First-principles data

- ZrO2:Mg (Pca2₁, 6.25% cation-site substitution, 3.12% of O sites vacant for charge balance), stress-free, one quasi-random Zr30Mg2O62 cell, uniform polarization reversal through the tetragonal structure: GGA-PBEsol (remark: not checked against measurements) energy barrier for polarization reversal 12.1 meV per formula unit, energy of the switched state relative to the initial state, with the dopant sites unchanged 0.4 meV per formula unit, spontaneous polarisation along c, taken as half the switched charge 45.0 μC/cm²
- the aqueous cleavage of the Si-N bond of Si(SiH3)(NH2)2-NHSiH3 (a cluster model of silicon-rich nitride) by HF, 3 further explicit waters, etchant at 1 mol/L, associative path: ωB97M-V/SMD//B3LYP-D4 (remark: this method missed its lab check) free energy ΔG at 25 °C of transition state 5 (transfer of hydrogen) relative to the free reactants -9.1 kJ mol⁻¹, relative free energy ΔG of the adduct IM5 at 25 °C (separated reactants taken as zero) -19.6 kJ mol⁻¹, G(product complex) − G(separated reactants) at 25 °C -72.1 kJ mol⁻¹
- NiAl(110) (clean surface), surface Al atom (bonded to 6 Ni and 4 Al, and to Co of the adsorbate; level with the adsorbate-free surface's top heavy atom) beside intact adsorbed Co(CO)3(NO), coverage 1.08 per nm²: r²SCAN+rVV10 shortest Al–Ni bond 2.42 angstrom, d_max(Al–Ni) 2.58 angstrom, shortest Al–Al bond length 2.88 angstrom, d_max(Al–Al) 2.95 angstrom, substrate–adsorbate bond distance d(Al–Co) 2.56 angstrom
- ZrO2 in the polar orthorhombic Pca2_1 structure with Sc replacing 6.25% of the cations and O vacancies on 1.56% (compensating) and 3.12% (uncompensated) of the O sites, stress-free, one quasi-random Zr30Sc2O61 cell: LDA (remark: not checked against measurements) lattice parameter a 5.200 angstrom, b-axis length 5.012 angstrom, lattice parameter c 5.025 angstrom
- β-phase Si3N4 (0001) surface functionalized with NH2 at 6.0 groups/nm² and NH at 6.0 groups/nm², etch step (*N)2(*NH)Si(CH3) + H2O(g) → (*N)2Si(CH3)(OH)···*NH2 (H2O adding across the Si-N back bond (to *NH)), 1.50 nm² cell: r²SCAN+rVV10 Si-O distance at the transition state (a bond that the reaction forms) 2.06 Å, N-H distance at the transition state (a bond that the reaction forms) 1.17 Å, oxygen–hydrogen separation in the transition state for the bond that breaks 1.27 angstrom, lower bound for the imaginary wavenumber at the transition state 720 cm^-1
- (0001) GaN capped with Al2SiO5, Al atom (bonded to 4 O at 1.68 to 1.81 Å; 4.1 Å into the amorphous Al2SiO5 from the interface at the N face (000-1) of GaN) in a stack: r²SCAN ΔSCF on HSE06 geometries (remark: atoms' shifts narrowly missed their lab check; one small model of the interface; the frozen core made Al's shifts 12% off in test molecules) EB − ⟨EB⟩ for Al 2p (average taken inside the amorphous Al2SiO5) -0.44 eV
- amorphous Al2O3 with 7.2 OH per 100 Å² of surface, inhibitor layer of 1-hexyne (bound by BuCCH + H* → C6H11*), 1.11 nm² cell: HSE06-D3(BJ)//r²SCAN+rVV10 (remark: r2SCAN+rVV10 missed its lab check on layers' densities and losses; one patch of a glass that a learned potential made; sensitive to the site; the slab has a lower form; this layer may not form) incremental reaction energy per molecule from 0 to 0.9 molecules per nm² -2.22 eV, incremental reaction energy per molecule from 0.9 to 1.8 molecules per nm² -2.17 eV, incremental reaction energy per molecule from 1.8 to 2.7 molecules per nm² -1.87 eV, incremental reaction energy per molecule from 2.7 to 3.6 molecules per nm² -1.86 eV, incremental reaction energy per molecule from 3.6 to 4.5 molecules per nm² -1.26 eV
- beta-Ga2O3, N_O defect, threefold (two tetrahedral Ga neighbors) O site, neutral, 1 unpaired electron, 1e20 defects/cm³, axes b < c < a: r²SCAN + T-matrix and Boltzmann transport (remark: this method missed its lab check; leaves out scattering by the defect's spin or reorientation) a-axis phonon thermal conductivity at room temperature 14.1 W/m-K, lattice thermal conductivity along the b axis at room temperature 22.9 W/m-K, lattice thermal conductivity perpendicular to the ab plane at room temperature 18.0 W/m-K
- dissociation of adsorbed AlH3F into adsorbed AlH3 and F on the Al/Ir-terminated IrAl(110) surface: harmonic transition-state theory on r²SCAN+rVV10//rev-vdW-DF2 (remark: the same calculation in rev-vdW-DF2 missed its lab check on barriers) log10 of the forward rate constant in s⁻¹ at 200 °C -0.7, log10 of the forward rate constant in s⁻¹ at 300 °C 1.8, log10 of the forward rate constant in s⁻¹ at 400 °C 3.5
- MoSi2 [#139], C11b structure, under a constant hydrostatic pressure of 4 GPa, in tension along [001], other stresses relaxed, stress and strain counted from the hydrostatic state: r²SCAN (remark: past the first instability in r2SCAN) true tensile stress at 12.5% strain 37.9 GPa, true tensile stress at 15% strain 40.4 GPa, true tensile stress at 17.5% strain 41.6 GPa, true tensile stress at 20% strain 41.6 GPa, true tensile stress at 22.5% strain 40.5 GPa
- 3-layer stack of WSi2N4 in AbBcBbA BcCaCcB CaAbAaC stacking, sites lettered from the bottom, anions in capitals: rev-vdW-DF2 with spin-orbit coupling (remark: not checked against measurements) valence band maximum at the Γ point with respect to the top-surface vacuum level -5.080 eV, layer-resolved VBM weight (layer 1, numbered bottom to top) 90 %, layer-resolved VBM weight (layer 2, numbered bottom to top) 10 %, layer-resolved VBM weight (layer 3, numbered bottom to top) 0.00 %, E_CBM(K) − E_vac (top side) -3.319 eV, projected weight of the lowest-energy conduction band state on layer 1 from the bottom 0.00 %
- zinc-blende SZn [#216], Ge_Zn defect, in its lowest form at each charge: HSE (remark: not checked against measurements) elastic dipole P at charge 0, with Pij = P δij (positive for expansion of the host) 6.7 eV
- gas-phase reaction InMe2Cl → InMeCl + Me: ωB97M-V//PBE0-D3(BJ) (remark: not checked against measurements) bond dissociation enthalpy, ΔH_298 266.0 kJ mol⁻¹, free energy change ΔG for the reaction at 298 K, 1 bar 220 kJ mol⁻¹, free energy change ΔG for the reaction at 500 K, 1 bar 187 kJ mol⁻¹, free energy change ΔG for the reaction at 700 K, 1 bar 154 kJ mol⁻¹
- initially bare W(110), after adsorbing 1.2 Cl per nm², 0.85 nm² cell: r²SCAN+rVV10 (remark: from a provisional projection) bond-averaged Cl-W ICOHP for added Cl atoms with W coordination number 3 -2.25 eV, average covalent bond order ICOBI between Cl and W for newly added Cl bonded to 3 W 0.31
- HfCl4/GaN(0001) with NH2 and NH3 on the top-layer Ga atoms in a 3:1 ratio, coverage 0.95 per nm², intact: ωB97M-V//r²SCAN+rVV10 (remark: not checked against measurements; the slab has an unscreened polarization field) electronic adsorption energy ΔE_ads, exothermic negative -1.82 eV
- quartz (O2Si) [#154], Ir_i defect, in its lowest form at each charge: r²SCAN (remark: not checked against measurements) Ω_rel at q = 0 28.9 Å3
- Sc-doped monoclinic ZrO2 (P21/c) with Sc on 6.25% of cation sites and charge-compensating vacancies on 1.56% of O sites, clamped to the polar phase's (111) plane at -1% biaxial strain, in its own lowest orientation, one quasi-random Zr30Sc2O63 cell: GGA-PBEsol (remark: not checked against measurements; the monoclinic phase is strongly distorted) energy difference from the polar Pca2_1 film, E − E_film(Pca2_1) 16.8 meV per formula unit
- a-In-Ga-O (cation ratio In:Ga = 2:1), O atom (bonded to 4 In; 3.32 Å from the defect) at an O vacancy holding one H (charge -1; as H on metal; the missing O was bonded to 2 In and 1 Ga; nearest metals In at 1.8 Å, In at 2.2 Å, Ga at 2.9 Å, Ga at 3.2 Å and Ga at 3.2 Å): LAK on r²SCAN geometries (remark: such values missed their lab check; a learned potential made the glass; it may ionize in a larger cell; metals trap two of the electrons, and in HSE06 such forms are almost never as stable as charge +1) ¹⁷O quadrupolar coupling constant C_Q -2.01 MHz
- dissociation of adsorbed SiBrCH3 to adsorbed CH3 and SiBr on Si-terminated TiSi(210) (lattice constants b < c < a): rev-vdW-DF2 (remark: this method missed its lab check) activation barrier relative to the adsorbed reactant 1.22 eV
- AlH2F adsorbed on Al/Co-terminated CoAl(110): rev-vdW-DF2 vibrational zero-point energy change accompanying adsorption 0.01 eV, net QTAIM charge on the adsorbate 0.36 e, ΔΦ upon adsorption (1 adsorbate per 0.91 nm²) 0.33 eV, highest harmonic wavenumber of the adsorbate 1773 cm^-1
- N on Si's site near the interface of HfO2/SiO2 on Si0.75Ge0.25(001) strained to Si, 2.7 Å into the Si0.75Ge0.25 from interface 1, the upper (001) face of Si0.75Ge0.25 against SiO2: TASK (remark: one site in one model; one charge is only metastable; the same calculation in HSE06 missed its lab check) ε(+1/0) − E_VBM, Si0.75Ge0.25 -0.60 eV
- InGaZnO4 in the R3m structure with 25% W occupancy of the Ga positions (dopant density 3.1×10²¹ cm⁻³), crystal with Ga and Zn in separate layers, periodic array of neutral dopants, at the undoped r2SCAN lattice, site symmetry m, no spin-orbit coupling: TASK on r²SCAN geometries (remark: the same calculation in HSE06 missed its lab check; another form is close in energy, and other methods may prefer it; dopant states pin the Fermi level, so the carrier count is an estimate) c-axis electron conductivity mass of the pristine host under equivalent rigid-band n-type doping 0.376 m0, optical effective mass perpendicular to the c axis (undoped host, rigid bands, same electron concentration) 0.366 m0
- otherwise H-covered 4H-SiC(000-1), reaction SiH3* → SiH2* + H* (decomposition of an adsorbed fragment; the group's H moves to a surface C atom that is two bonds from its site) at two neighbouring top atoms (C-SiH3 and bare C), 0.98 nm² cell: transition-state theory on ωB97M-V//r²SCAN+rVV10 with a CCSD(T) cluster correction (remark: r2SCAN+rVV10 missed its lab check on barriers) log10 of the rate constant in s⁻¹ at 1100 °C 9.9, log10 of the rate constant in s⁻¹ at 1350 °C 10.4, log10 of the rate constant in s⁻¹ at 1600 °C 10.7
- AlSb [F-43m], Mg on Al's site, charge -1, no free-carrier scattering, 1e20 defects/cm³: r²SCAN + T-matrix and Boltzmann transport (remark: this method missed its lab check on dopants that give free carriers; the defect's scattering is probably a little low) suppression of the phonon thermal conductivity at room temperature 43 %, thermal resistivity increment ΔW (300 K) 12 m K/kW
- one Ar atom on free-standing graphene with a ten-atom hole (two fused rings) whose 8 rim atoms each carry one H: RPBE-D3(0) on r²SCAN+rVV10 geometries (remark: r2SCAN+rVV10 missed its lab check on the few such cases measured) adsorption energy at the physisorption minimum (negative for binding) -0.117 eV
- Ga in place of one Mo atom 4.6 Å below the Mo(100) surface: rev-vdW-DF2 (remark: run without spin, though it may be magnetic) h_Ga above the clean-surface top atomic plane -4.60 angstrom, displacement Δr of Ga from its nominal lattice site 0.00 angstrom, nearest-neighbor Ga–Mo distance 2.75 angstrom, Bader charge of the gallium atom -0.19 e, largest atomic displacement in the host lattice 0.07 angstrom
- interstitial Zn in amorphous Al2SiO5, charge 0, mean over cells' lowest sites: r²SCAN (remark: this method missed its lab check; a learned potential made the glass) first-neighbour distance of the Zn atom 2.06 angstrom
- an adlayer of NH on Si-terminated IrSi(011) (axes b < a < c), 1.57 nm² cell: rev-vdW-DF2 (remark: not checked against measurements) ΔEf per adsorbate at 0.6 nm^-2 vs. NH3(g) and H2(g), mean 0.50 eV
- S substituting for Cu at the coincidence interface of Al-terminated θ-CuAl2(001) with O-terminated α-quartz SiO2(0001), substituting for Cu 1.1 Å from the interface plane, one solute atom per 1.08 nm², matched at 3:5 surface cells, rotated by 15°, SiO2 strained by 3.5% and -0.4%: r²SCAN (remark: not checked against measurements; an idealized interface, with no sites tried inside the SiO2; the partner has distorted) segregation energy from substitutional solution in the CuAl2 bulk (negative when the solute is bound) -2.11 eV
- the gas-phase dissociative ionization e⁻ + HfCl3(OCH2CF3) → HfCl3⁺ + OCH2CF3 + 2 e⁻: r²SCAN-D4//ωB97X-D3(BJ) (remark: not checked against measurements) Eth (thermochemical, 0 K) 12.98 eV
- Al(CH3CH(CH2)CH3)2I/γ-TiAl(110) (Al-terminated): detailed balance with unit sticking on optB88-vdW//rev-vdW-DF2 (remark: the same calculation in rev-vdW-DF2 missed its lab check on binding energies; some starts fell apart, so it may be short-lived) log10 of the desorption rate constant in s⁻¹ at 200 °C 2.7, log10 of the desorption rate constant in s⁻¹ at 300 °C 5.5, log10 of the desorption rate constant in s⁻¹ at 400 °C 7.5
- the aqueous cleavage of the Si-O bond of Si(OH)3-OSn(OH)3 (a cluster model of a silicate of Sn) by OH⁻, 3 further explicit waters, etchant at 1 mol/L, associative path: PBE0-D3(BJ)/SMD//B3LYP-D4 (remark: this method missed its lab check; the change with temperature is unreliable; the metal has fewer neighbors than in many solids, so may react far more easily than its film; the metal may hold too few waters; forms with a further bridge, which can be much lower, were left out) common logarithm of the transition-state theory (TST) rate per bond per second in 1 molar etchant at 80 °C -1.5